the Zn + Re system (two neutral atoms in free space) (most stable electronic state found) was studied in scalar-relativistic r2SCAN, where its energy of the next electron configuration found above the lowest (0.6 Å apart) equals 0.64 eV, its energy of the next electron configuration found above the lowest (0.7 Å apart) equals 0.54 eV, its energy of the next electron configuration found above the lowest (0.8 Å apart) equals 0.48 eV, its energy of the next electron configuration found above the lowest (0.9 Å apart) equals 0.44 eV, its energy of the next electron configuration found above the lowest (1 Å apart) equals 0.44 eV and its energy of the next electron configuration found above the lowest (1.1 Å apart) equals 0.10 eV. the Na + Pb system (two neutral atoms in free space) (most stable electronic state found) was studied in scalar-relativistic r2SCAN, where its energy of the next electron configuration found above the lowest (0.25 Å apart) equals 0.61 eV, its energy of the next electron configuration found above the lowest (0.35 Å apart) equals 0.90 eV, its energy of the next electron configuration found above the lowest (0.4 Å apart) equals 0.18 eV, its energy of the next electron configuration found above the lowest (0.9 Å apart) equals 0.85 eV, its energy of the next electron configuration found above the lowest (1 Å apart) equals 0.01 eV and its energy of the next electron configuration found above the lowest (1.1 Å apart) equals 0.21 eV. the Se + Zr system (two neutral atoms in free space) (most stable electronic state found) was studied in scalar-relativistic r2SCAN, where its energy of the next electron configuration found above the lowest (0.3 Å apart) equals 0.89 eV, its energy of the next electron configuration found above the lowest (0.35 Å apart) equals 0.98 eV, its energy of the next electron configuration found above the lowest (0.4 Å apart) equals 0.89 eV, its energy of the next electron configuration found above the lowest (0.45 Å apart) equals 0.60 eV, its energy of the next electron configuration found above the lowest (1 Å apart) equals 0.11 eV and its energy of the next electron configuration found above the lowest (1.1 Å apart) equals 0.86 eV. the Ge + Ru system (two neutral atoms in free space) (most stable electronic state found) was studied in scalar-relativistic r2SCAN, where its energy of the next electron configuration found above the lowest (0.3 Å apart) equals 0.91 eV, its energy of the next electron configuration found above the lowest (0.35 Å apart) equals 0.18 eV, its energy of the next electron configuration found above the lowest (0.4 Å apart) equals 0.14 eV, its energy of the next electron configuration found above the lowest (0.45 Å apart) equals 0.87 eV, its energy of the next electron configuration found above the lowest (0.5 Å apart) equals 0.18 eV and its energy of the next electron configuration found above the lowest (0.8 Å apart) equals 0.85 eV. Within scalar-relativistic r2SCAN, the Al + Os system (two neutral atoms in free space) (most stable electronic state found) is found to have an energy of the next electron configuration found above the lowest (1.3 Å apart) of 0.12 eV, an energy of the next electron configuration found above the lowest (1.4 Å apart) of 0.04 eV, an energy of the next electron configuration found above the lowest (1.5 Å apart) of 0.05 eV, an energy of the next electron configuration found above the lowest (1.6 Å apart) of 0.03 eV, an energy of the next electron configuration found above the lowest (1.8 Å apart) of 0.23 eV and an energy of the next electron configuration found above the lowest (2 Å apart) of 0.28 eV. the H + Re system (two neutral atoms in free space) (most stable electronic state found) was studied in scalar-relativistic r2SCAN, where its energy of the next electron configuration found above the lowest (0.7 Å apart) equals 0.71 eV, its energy of the next electron configuration found above the lowest (0.8 Å apart) equals 0.64 eV, its energy of the next electron configuration found above the lowest (0.9 Å apart) equals 0.58 eV, its energy of the next electron configuration found above the lowest (1 Å apart) equals 0.55 eV, its energy of the next electron configuration found above the lowest (1.1 Å apart) equals 0.52 eV and its energy of the next electron configuration found above the lowest (1.2 Å apart) equals 0.50 eV. Within scalar-relativistic r2SCAN, the B + Sb system (two neutral atoms in free space) (most stable electronic state found) is found to have an energy of the next electron configuration found above the lowest (0.125 Å apart) of 0.54 eV, an energy of the next electron configuration found above the lowest (1.6 Å apart) of 0.51 eV, an energy of the next electron configuration found above the lowest (1.8 Å apart) of 0.30 eV and an energy of the next electron configuration found above the lowest (2 Å apart) of 0.84 eV. the S + Ir system (two neutral atoms in free space) (most stable electronic state found) was studied in scalar-relativistic r2SCAN, where its energy of the next electron configuration found above the lowest (0.35 Å apart) equals 0.43 eV, its energy of the next electron configuration found above the lowest (0.6 Å apart) equals 0.13 eV, its energy of the next electron configuration found above the lowest (0.7 Å apart) equals 0.11 eV, its energy of the next electron configuration found above the lowest (0.9 Å apart) equals 0.48 eV, its energy of the next electron configuration found above the lowest (1.1 Å apart) equals 0.21 eV and its energy of the next electron configuration found above the lowest (1.2 Å apart) equals 0.71 eV. the K + Te system (two neutral atoms in free space) (most stable electronic state found) was studied in scalar-relativistic r2SCAN, where its energy of the next electron configuration found above the lowest (0.3 Å apart) equals 0.58 eV, its energy of the next electron configuration found above the lowest (0.35 Å apart) equals 0.82 eV, its energy of the next electron configuration found above the lowest (0.4 Å apart) equals 0.10 eV, its energy of the next electron configuration found above the lowest (0.45 Å apart) equals 0.59 eV, its energy of the next electron configuration found above the lowest (0.5 Å apart) equals 0.78 eV and its energy of the next electron configuration found above the lowest (0.6 Å apart) equals 0.38 eV. Within scalar-relativistic r2SCAN, the V + Se system (two neutral atoms in free space) (most stable electronic state found) is found to have an energy of the next electron configuration found above the lowest (2 Å apart) of 0.50 eV. a system of two uncharged Se atoms in free space (most stable electronic state found) was studied in scalar-relativistic r2SCAN, where its energy of the next electron configuration found above the lowest (0.25 Å apart) equals 0.03 eV, its energy of the next electron configuration found above the lowest (0.5 Å apart) equals 0.08 eV and its energy of the next electron configuration found above the lowest (0.6 Å apart) equals 0.66 eV. an isolated pair of neutral Ag and Ta atoms (lowest electronic state found) was studied in scalar-relativistic r2SCAN, where its energy of the next electron configuration found above the lowest (1 Å apart) equals 0.67 eV, its energy of the next electron configuration found above the lowest (1.1 Å apart) equals 0.32 eV, its energy of the next electron configuration found above the lowest (1.2 Å apart) equals 0.04 eV, its energy of the next electron configuration found above the lowest (1.3 Å apart) equals 0.35 eV, its energy of the next electron configuration found above the lowest (1.4 Å apart) equals 0.57 eV and its energy of the next electron configuration found above the lowest (1.5 Å apart) equals 0.54 eV. the P + Zn system (two neutral atoms in free space) (most stable electronic state found) was studied in scalar-relativistic r2SCAN, where its energy of the next electron configuration found above the lowest (0.3 Å apart) equals 0.85 eV, its energy of the next electron configuration found above the lowest (0.4 Å apart) equals 0.59 eV, its energy of the next electron configuration found above the lowest (0.45 Å apart) equals 0.20 eV, its energy of the next electron configuration found above the lowest (0.9 Å apart) equals 0.66 eV, its energy of the next electron configuration found above the lowest (1 Å apart) equals 0.14 eV and its energy of the next electron configuration found above the lowest (1.1 Å apart) equals 0.30 eV. the Zn + W system (two neutral atoms in free space) (most stable electronic state found) was studied in scalar-relativistic r2SCAN, where its energy of the next electron configuration found above the lowest (1.8 Å apart) equals 0.35 eV and its energy of the next electron configuration found above the lowest (2 Å apart) equals 0.84 eV. the Ag + Ir system (two neutral atoms in free space) (most stable electronic state found) was studied in scalar-relativistic r2SCAN, where its energy of the next electron configuration found above the lowest (1 Å apart) equals 0.50 eV, its energy of the next electron configuration found above the lowest (1.1 Å apart) equals 0.66 eV, its energy of the next electron configuration found above the lowest (1.2 Å apart) equals 0.10 eV, its energy of the next electron configuration found above the lowest (1.3 Å apart) equals 0.04 eV, its energy of the next electron configuration found above the lowest (1.4 Å apart) equals 0.13 eV and its energy of the next electron configuration found above the lowest (1.5 Å apart) equals 0.25 eV. the F + Tc system (two neutral atoms in free space) (most stable electronic state found) was studied in scalar-relativistic r2SCAN, where its energy of the next electron configuration found above the lowest (1.2 Å apart) equals 0.40 eV, its energy of the next electron configuration found above the lowest (1.3 Å apart) equals 0.28 eV, its energy of the next electron configuration found above the lowest (1.4 Å apart) equals 0.57 eV, its energy of the next electron configuration found above the lowest (1.5 Å apart) equals 0.43 eV and its energy of the next electron configuration found above the lowest (1.6 Å apart) equals 0.33 eV. the Ge + Sn system (two neutral atoms in free space) (most stable electronic state found) was studied in scalar-relativistic r2SCAN, where its energy of the next electron configuration found above the lowest (0.4 Å apart) equals 0.83 eV, its energy of the next electron configuration found above the lowest (0.45 Å apart) equals 0.32 eV, its energy of the next electron configuration found above the lowest (0.5 Å apart) equals 0.49 eV, its energy of the next electron configuration found above the lowest (0.6 Å apart) equals 0.20 eV, its energy of the next electron configuration found above the lowest (1.8 Å apart) equals 0.52 eV and its energy of the next electron configuration found above the lowest (2 Å apart) equals 0.24 eV. Within scalar-relativistic r2SCAN, the Li + Hf system (two neutral atoms in free space) (most stable electronic state found) is found to have an energy of the next electron configuration found above the lowest (2 Å apart) of 0.11 eV, an energy of the next electron configuration found above the lowest (2.2 Å apart) of 0.13 eV and an energy of the next electron configuration found above the lowest (2.4 Å apart) of 0.12 eV. Within scalar-relativistic r2SCAN, the Ne + Al system (two neutral atoms in free space) (most stable electronic state found) (remark: the basis may hold a barely bound electron too tightly) is found to have an energy of the next electron configuration found above the lowest (0.125 Å apart) of 0.42 eV. Within scalar-relativistic r2SCAN, the H + Fe system (two neutral atoms in free space) (most stable electronic state found) is found to have an energy of the next electron configuration found above the lowest (0.05 Å apart) of 0.11 eV, an energy of the next electron configuration found above the lowest (0.07 Å apart) of 0.19 eV, an energy of the next electron configuration found above the lowest (0.1 Å apart) of 0.13 eV, an energy of the next electron configuration found above the lowest (0.125 Å apart) of 0.14 eV, an energy of the next electron configuration found above the lowest (0.15 Å apart) of 0.35 eV and an energy of the next electron configuration found above the lowest (0.2 Å apart) of 0.55 eV. the Ni + Cu system (two neutral atoms in free space) (most stable electronic state found) was studied in scalar-relativistic r2SCAN, where its energy of the next electron configuration found above the lowest (0.3 Å apart) equals 0.58 eV, its energy of the next electron configuration found above the lowest (0.7 Å apart) equals 0.97 eV, its energy of the next electron configuration found above the lowest (0.9 Å apart) equals 0.01 eV, its energy of the next electron configuration found above the lowest (1 Å apart) equals 0.01 eV, its energy of the next electron configuration found above the lowest (1.1 Å apart) equals 0.35 eV and its energy of the next electron configuration found above the lowest (1.2 Å apart) equals 0.97 eV. the Be + Na system (two neutral atoms in free space) (most stable electronic state found) was studied in scalar-relativistic r2SCAN, where its energy of the next electron configuration found above the lowest (1.2 Å apart) equals 0.69 eV, its energy of the next electron configuration found above the lowest (1.3 Å apart) equals 0.71 eV, its energy of the next electron configuration found above the lowest (1.4 Å apart) equals 0.79 eV, its energy of the next electron configuration found above the lowest (1.5 Å apart) equals 0.72 eV, its energy of the next electron configuration found above the lowest (1.6 Å apart) equals 0.54 eV and its energy of the next electron configuration found above the lowest (1.8 Å apart) equals 0.16 eV. Within scalar-relativistic r2SCAN, the Fe + Bi system (two neutral atoms in free space) (most stable electronic state found) is found to have an energy of the next electron configuration found above the lowest (0.35 Å apart) of 0.76 eV, an energy of the next electron configuration found above the lowest (0.4 Å apart) of 0.09 eV, an energy of the next electron configuration found above the lowest (0.7 Å apart) of 0.24 eV, an energy of the next electron configuration found above the lowest (0.9 Å apart) of 0.02 eV, an energy of the next electron configuration found above the lowest (1 Å apart) of 0.79 eV and an energy of the next electron configuration found above the lowest (1.1 Å apart) of 0.86 eV. the Li + Re system (two neutral atoms in free space) (most stable electronic state found) was studied in scalar-relativistic r2SCAN, where its energy of the next electron configuration found above the lowest (0.125 Å apart) equals 0.14 eV, its energy of the next electron configuration found above the lowest (0.15 Å apart) equals 0.94 eV, its energy of the next electron configuration found above the lowest (0.2 Å apart) equals 0.60 eV, its energy of the next electron configuration found above the lowest (0.25 Å apart) equals 0.27 eV, its energy of the next electron configuration found above the lowest (0.3 Å apart) equals 0.18 eV and its energy of the next electron configuration found above the lowest (0.35 Å apart) equals 0.73 eV. Within scalar-relativistic r2SCAN, the K + Sn system (two neutral atoms in free space) (most stable electronic state found) is found to have an energy of the next electron configuration found above the lowest (2.2 Å apart) of 0.18 eV and an energy of the next electron configuration found above the lowest (2.4 Å apart) of 0.66 eV. the Sr + Te system (two neutral atoms in free space) (most stable electronic state found) was studied in scalar-relativistic r2SCAN, where its energy of the next electron configuration found above the lowest (0.8 Å apart) equals 0.79 eV, its energy of the next electron configuration found above the lowest (0.9 Å apart) equals 0.76 eV, its energy of the next electron configuration found above the lowest (1 Å apart) equals 0.72 eV, its energy of the next electron configuration found above the lowest (1.1 Å apart) equals 0.67 eV, its energy of the next electron configuration found above the lowest (1.2 Å apart) equals 0.12 eV and its energy of the next electron configuration found above the lowest (1.3 Å apart) equals 0.60 eV. Within scalar-relativistic r2SCAN, an isolated pair of neutral Zr and Ba atoms (lowest electronic state found) is found to have an energy of the next electron configuration found above the lowest (0.5 Å apart) of 0.20 eV, an energy of the next electron configuration found above the lowest (0.6 Å apart) of 0.23 eV, an energy of the next electron configuration found above the lowest (0.7 Å apart) of 0.06 eV, an energy of the next electron configuration found above the lowest (0.9 Å apart) of 0.36 eV, an energy of the next electron configuration found above the lowest (1 Å apart) of 0.25 eV and an energy of the next electron configuration found above the lowest (1.1 Å apart) of 0.17 eV. Within scalar-relativistic r2SCAN, an isolated pair of neutral Mo and Au atoms (lowest electronic state found) is found to have an energy of the next electron configuration found above the lowest (0.8 Å apart) of 0.33 eV, an energy of the next electron configuration found above the lowest (0.9 Å apart) of 0.42 eV, an energy of the next electron configuration found above the lowest (1 Å apart) of 0.11 eV, an energy of the next electron configuration found above the lowest (1.1 Å apart) of 0.15 eV, an energy of the next electron configuration found above the lowest (1.2 Å apart) of 0.22 eV and an energy of the next electron configuration found above the lowest (1.3 Å apart) of 0.02 eV. the W + Tl system (two neutral atoms in free space) (most stable electronic state found) was studied in scalar-relativistic r2SCAN, where its energy of the next electron configuration found above the lowest (0.45 Å apart) equals 0.21 eV, its energy of the next electron configuration found above the lowest (0.5 Å apart) equals 0.45 eV, its energy of the next electron configuration found above the lowest (0.6 Å apart) equals 0.52 eV, its energy of the next electron configuration found above the lowest (0.7 Å apart) equals 0.35 eV, its energy of the next electron configuration found above the lowest (0.8 Å apart) equals 0.37 eV and its energy of the next electron configuration found above the lowest (0.9 Å apart) equals 0.23 eV. Within scalar-relativistic r2SCAN, the B + Ti system (two neutral atoms in free space) (most stable electronic state found) is found to have an energy of the next electron configuration found above the lowest (0.15 Å apart) of 0.60 eV, an energy of the next electron configuration found above the lowest (0.2 Å apart) of 0.07 eV, an energy of the next electron configuration found above the lowest (0.25 Å apart) of 0.09 eV, an energy of the next electron configuration found above the lowest (0.3 Å apart) of 0.43 eV, an energy of the next electron configuration found above the lowest (0.7 Å apart) of 0.45 eV and an energy of the next electron configuration found above the lowest (0.8 Å apart) of 0.28 eV. Within scalar-relativistic r2SCAN, the Kr + Ta system (two neutral atoms in free space) (most stable electronic state found) is found to have an energy of the next electron configuration found above the lowest (0.9 Å apart) of 0.94 eV, an energy of the next electron configuration found above the lowest (1 Å apart) of 0.07 eV, an energy of the next electron configuration found above the lowest (1.2 Å apart) of 0.98 eV, an energy of the next electron configuration found above the lowest (1.3 Å apart) of 0.35 eV, an energy of the next electron configuration found above the lowest (1.4 Å apart) of 0.16 eV and an energy of the next electron configuration found above the lowest (1.5 Å apart) of 0.56 eV. an isolated pair of neutral Te and Ir atoms (lowest electronic state found) was studied in scalar-relativistic r2SCAN, where its energy of the next electron configuration found above the lowest (1.4 Å apart) equals 0.52 eV, its energy of the next electron configuration found above the lowest (1.8 Å apart) equals 0.40 eV, its energy of the next electron configuration found above the lowest (2 Å apart) equals 0.20 eV and its energy of the next electron configuration found above the lowest (2.2 Å apart) equals 0.42 eV.